DFT results

r2SCAN molecular dynamics predicts that the recoil ejection of F from the surface of initially clean TiN(100) surface with F added to a coverage of 5.6 × 10¹⁴ cm⁻² (one trajectory with 6.625 eV imparted along the outward normal to the topmost atom, F, held to the surface by 1 F-Ti bond, 0.71 nm² surface cell at 0 K) (remark: the fragment may still share charge with the slab where its flight was stopped) has a normal kinetic energy of the F atom at 6.85 fs of 5.15 eV, a normal kinetic energy of the F atom at 14.96 fs of 3.46 eV, a normal kinetic energy of the F atom at 23.1 fs of 2.46 eV, a normal kinetic energy of the F atom at 34.72 fs of 1.80 eV and a normal kinetic energy of the F atom at 47.89 fs of 1.52 eV.
r2SCAN molecular dynamics gives the recoil ejection of F from the surface of surface formed when 5.1 F atoms per nm² are added to clean Si(100) with p(2×2) dimer buckling (one trajectory with 6.887 eV imparted along the outward normal to the topmost atom, F, held to the surface by 1 F-Si bond, 1.18 nm² surface cell at 0 K) a normal kinetic energy of the F atom at 6.74 fs of 5.22 eV, a normal kinetic energy of the F atom at 14.88 fs of 3.26 eV, a normal kinetic energy of the F atom at 25.3 fs of 1.89 eV, a normal kinetic energy of the F atom at 36.26 fs of 1.25 eV and a normal kinetic energy of the F atom at 52.2 fs of 0.87 eV.
r2SCAN molecular dynamics gives the recoil ejection of F from the surface of fluorinated monoclinic HfO2(001), with 7.6 bridging F per nm² (1.06 nm² slab at 0 K, outermost F with 2 bonds to substrate Hf, launched at 8.735 eV along the outward normal, single run) (remark: the fragment may still share charge with the slab where its flight was stopped) a normal kinetic energy of the F atom at 5.84 fs of 7.67 eV, a normal kinetic energy of the F atom at 12.28 fs of 5.93 eV, a normal kinetic energy of the F atom at 18.36 fs of 4.67 eV, a normal kinetic energy of the F atom at 26.66 fs of 3.56 eV, a normal kinetic energy of the F atom at 36.08 fs of 2.80 eV and a normal kinetic energy of the F atom at 44.72 fs of 2.43 eV.